Crystal	Space group	Case	Method	Remark	Result
orthorhombic Rh2Si	Pnma, #62	-	PBEsol	-	volume per atom 12.9 Å3/atom
YPd2Au8	-	thin film exposing the (100) face, film thickness ~7 Å, plane indexed on the ordered lattice	HISS	doubtful	average DOS within approximately ±0.2 eV of the Fermi level 0.281 states/eV per atom
monoclinic ZrV6Sn4	C2/m, #12	neutral N interstitial (N_i), 33-atom simulation cell, with respect to the elemental phases	PET-MAD-S 1.6 (machine-learned potential)	-	E_form -2.43 eV
rhombohedral Ag6AsPO6	R3, #146	-	MACE-MPA-0 (machine-learned potential)	-	volume per atom 14.4 Å3/atom
trigonal Ag3CuAl2	P3m1, #156	Zn incorporated on the Al sublattice (Zn_Al) (site 2 of 2), 1 of 8 replaced	PBEsol	-	average DOS within approximately ±0.4 eV of the Fermi level 0.272 states/eV per atom
tetragonal AuTlS2	P4/mbm, #127	Ag incorporated on the Au sublattice (Ag_Au), 1 of 8 replaced	BLYP	doubtful: it includes the strain energy of another functional's geometry	substitutional energy 0.28 eV
Sc2FeC2	C2/m	(001) surface, 10.8 Å film	PBEsol	-	E_surf 2.29 J m-2
Na3Ca2TaO6	Fddd	(001) surface, 14.6 Å film	r2SCAN+rVV10	-	E_surf 1.25 J m-2
tetragonal HfPt2 (1 0 0)	I4/mmm, #139	8.6 Å thick film	r2SCAN	-	E_surf 2.25 J m-2
trigonal PbSi5Ge6	P3m1, #156	neutral Pb on the Si site (Pb_Si) (site 4 of 5), supercell size: 36 atoms	EV93	-	average DOS within approximately ±0.4 eV of the Fermi level 0.155 states/eV per atom
monoclinic K2PdCdHgCl8	Cm, #8	-	HSE06	-	density ρ 3.577 g cm⁻³; mean nearest-neighbour distance 2.492 angstrom; a-axis lattice constant 11.47 angstrom; b 6.836 angstrom; unit-cell edge length c 9.653 angstrom; angle between the a and c axes of the conventional cell 106.6 °
TiAl3-type VPd3	-	Fe incorporated on the Pd sublattice (Fe_Pd) (site 2 of 2), 1 of 24 replaced	PBEsol	doubtful	average DOS within approximately ±0.4 eV of the Fermi level 0.893 states/eV per atom; electron spin polarization in an energy window around E_F 28.67 %; net spin magnetisation per cell 1.59 μ_B; largest on-site spin moment 2.621 μ_B
B2Al3N5	Imm2	-	r2SCAN	-	calculated electronic band gap 3.60 eV
orthorhombic Zr3Fe (1 0 0)	Cmcm, #63	6.5 Å thick film	HSEsol	doubtful: the cells may be in different spin or electronic states, so their differences needn't come from the stated change	average DOS within approximately ±0.2 eV of the Fermi level 0.618 states/eV per atom
D022 NbAl3	I4/mmm, #139	Ni incorporated on the Al sublattice (Ni_Al) (site 1 of 2), 1 of 27 replaced	PBEsol	-	average DOS within approximately ±0.4 eV of the Fermi level 0.359 states/eV per atom
monoclinic Sr5CaSSe3Te2	Cm, #8	-	PBEsol	-	heat of formation -1.93 eV per atom
tetragonal AgAlTe2	I-42d, #122	Cr incorporated on the Ag sublattice (Cr_Ag), 1 of 8 replaced	HSE06	-	a-axis lattice constant 6.386 angstrom; unit-cell edge length c 12.08 angstrom; avg. dopant–NN distance (4 neighbors) 2.792 angstrom; volume change per atom -0.091 %
orthorhombic Ga4Al4P5As3	Pmm2, #25	-	r2SCANh	-	calculated max. energy gap near E_F 2.212 eV; calculated electronic gap between occupied and empty levels 2.212 eV
monoclinic Na3InSb2	P21/c, #14	Ge incorporated on the Sb sublattice (Ge_Sb) (site 3 of 4), 1 of 16 replaced	N12	-	calculated electronic gap between occupied and empty levels 0.000 eV
monoclinic Ca3Ga2Ge4	C2/m, #12	In incorporated on the Ge sublattice (In_Ge) (next to 1 Ga and 2 Ge), 1 of 12 replaced	rev-vdW-DF2	doubtful: it includes the strain energy of another functional's geometry	substitutional energy 0.37 eV
monoclinic V5Pd7 (1 0 0)	C2/m, #12	8.1 Å thick film	PBEsol	-	E_surf 2.44 J m-2
rhombohedral Ti2Pt3Zn2	R-3m, #166	Ga incorporated on the Zn sublattice (Ga_Zn), 1 of 8 replaced	PBEsol	-	average DOS within approximately ±0.4 eV of the Fermi level 0.588 states/eV per atom
Ti9ZnIn2	P4/mmm	neutral In vacancy, 24-atom cell, from the pure elements	PBEsol	-	E_form 3.58 eV
tetragonal BaAuIn3	I4mm, #107	neutral missing In atom (v_In) (4-fold site), 25-atom simulation cell, with respect to the elemental phases	PET-OMAD-S (machine-learned potential)	-	E_form 1.22 eV
Sc6GeTe2S3	C2	-	HSE06	-	heat of formation -1.57 eV per atom
orthorhombic MoReSe4	Pmmn, #59	atomically thin sheet, 4-layer-thick film	MS-PBEl	-	workfunction 4.13 eV
hexagonal MgYbGa4	P-6m2, #187	-	PBEsol	without LO-TO splitting	highest optical phonon frequency at Γ 220 1/cm
B4C	Cm	Ga substituting for C (site 1 of 3), 1 in 12	PBEsol	-	substitutional energy 3.68 eV
monoclinic Ni6AlTe2	Cm, #8	neutral native Te interstitial (Te_i), supercell size: 36 atoms	PBEsol	-	average DOS within approximately ±0.4 eV of the Fermi level 0.674 states/eV per atom
hexagonal GdPdSn	P-62m, #189	-	r2SCAN	-	net spin moment 2.41 Bohr magnetons per atom
tetragonal GeTe	P4/m, #83	-	r2SCAN	-	a-axis lattice constant 11.40 angstrom; unit-cell edge length c 4.010 angstrom
tetragonal Pt4GeSi	P4/mmm, #123	neutral Pt on the Ge site (Pt_Ge), 24-atom simulation cell, with respect to the elemental phases	r2SCAN	-	E_form 2.20 eV